First-principles data

When orthorhombic HfCo₆Zn₅ [#65] is calculated with r2SCAN meta-GGA, the ρλ along the worst axis is 26.1 ×10⁻¹⁶ Ω m². We ran r2SCAN meta-GGA on PuNi3-type ThFe₃ [#166] and found that its ρλ along the worst axis is 16.8 ×10⁻¹⁶ Ω m² and its current spin polarization is 16 %. When Y7InSe5 [Cmcm] is calculated with r²SCAN+rVV10, the ρλ along the worst axis is 48.9 ×10⁻¹⁶ Ω m². When rhombohedral MgPt₄Ga₂Al [#166] is calculated with r2SCAN meta-GGA, the ρλ along the worst axis is 19.5 ×10⁻¹⁶ Ω m². We ran r2SCAN meta-GGA on hexagonal Sc₃Mg₃Pt₂Au [#189] and found that its ρλ along the worst axis is 27.2 ×10⁻¹⁶ Ω m². We ran r2SCAN meta-GGA on tetragonal AuSn₄ [#88] and found that its ρλ along the worst axis is 12.8 ×10⁻¹⁶ Ω m². When hexagonal Mg₅Au₃ [#193] is calculated with r2SCAN meta-GGA, the ρλ along the worst axis is 17.3 ×10⁻¹⁶ Ω m². We ran r2SCAN meta-GGA on orthorhombic La₂AgC [#63] and found that its ρλ along the worst axis is 55.1 ×10⁻¹⁶ Ω m².